According to PBEsol, AgTaO3 in Pm-3m (-1% biaxial strain in the (001) plane) has a mass per unit volume of 9.181 g/cc, an average nearest-neighbor distance ⟨dNN⟩ of 2.126 angstrom, a shortest center-to-vertex distance in the Ag coordination polyhedron of 2.769 angstrom, a d_max from Ag to its first coordination shell of 2.789 angstrom and a strain perpendicular to the (001) plane of 0.477 %. Experiment gives unstrained AgTaO3 (perovskite type) a density of 9.244 g/cm³ (X-ray cell volume).
At the GLLB-SC level, ScGaO3 (scandium gallium oxide) in R3c (uniaxial strain ε = -2% along [0001]) (remark: doubtful) shows a hole effective mass (harmonic mean over directions) of 1.144 m_e.
According to PBEsol, Cd7S5Se2 in R3m (uniaxially strained by +2% along [1-100], zero transverse strain) has an average nearest-neighbor distance ⟨dNN⟩ of 2.559 angstrom, a shortest center-to-vertex distance in the S coordination polyhedron of 2.535 angstrom and a d_max from S to its first coordination shell of 2.564 angstrom.
At the PBEsol+D3(BJ) level, hcp Au in P63/mmc shows a lowest optical phonon frequency at Γ (imaginary shown as negative) of 44.53 cm⁻¹.
At the PBEsol level, L11 PtCu (biaxially strained by +1% in the (0001) plane, cell otherwise fixed) shows a theoretical band gap of 0.00 eV.
According to PBE, α-cesium chloride (biaxially strained by +1.5% in the (001) plane, cell otherwise fixed) has an average nearest-neighbor distance ⟨dNN⟩ of 3.679 angstrom, a shortest center-to-vertex distance in the Cl coordination polyhedron of 3.679 angstrom and a d_max from Cl to its first coordination shell of 3.679 angstrom.
According to r²SCAN, potassium sodium niobate in R3 has an average electron effective mass of 0.80 m_e.
According to rVV10, Pb3HgO4 (lead mercury oxide) in P4/mmm has a mass per unit volume of 10.39 g/cc, an average nearest-neighbor distance ⟨dNN⟩ of 2.439 angstrom, a lattice parameter a of 3.709 angstrom and a unit-cell parameter c of 10.30 angstrom.
At the PBE+U level, intermetallic Gd2CoAl3 in P63/mmc shows a magnetic moment of 2.47 μB/atom.
At the PBE level, Ti2N2O in Cmc21 (uniaxially strained by -3% along [001], zero transverse strain) (remark: doubtful) shows a hole effective mass (harmonic mean over directions) of 2.128 m_e.
At the LDA level, CuInCl4 (copper indium chloride) in P2/m (remark: doubtful: the gap is so narrow that the bands may be inverted) shows a hole effective mass (harmonic mean over directions) of 3.933 m_e.
At the PET-OMat-S (machine-learned potential) level, TaVC (tantalum vanadium carbide) in P3m1 shows an elastic modulus C44 of 72.58 GPa, a ν (Hill average) of 0.312, an aggregate compressional wave velocity VP of 5.663 km/s, a transverse sound velocity vt of the polycrystalline aggregate of 2.959 km/s and an elastic Debye temperature θD of 425.0 K.